First-principles data

- ordered Mg0.4Cd0.4Hg0.2Se0.2Te0.8 (Cm), -3% (010) biaxial strain: DFT (PBEsol) V/N 32 Å³ per atom
- CoAl (cobalt aluminide) (P4/mmm): MACE-MPA-0 (machine-learned potential) V/N 12 Å³ per atom
- ordered Mg0.75Zn0.25Se0.75Te0.25 (Pm): r2SCAN+SOC V/N 27 Å³ per atom
- LiCs2SbCl6 (Fm-3m): r2SCAN meta-GGA V/N 29 Å³ per atom